Calculated properties

- Ca₂SeF₂ (space group P3̄m1): HSE06 calculated band gap 3.84 eV